[DFT (r2SCAN)] Mg substituting for Ti at the (011) twin boundary in C54 TiSi2, 0.88 solutes/nm², a < b < c setting (remark: not checked against measurements): segregation energy from the same sort of site in bulk TiSi2 (negative if bound) at the most stable site = -0.70 eV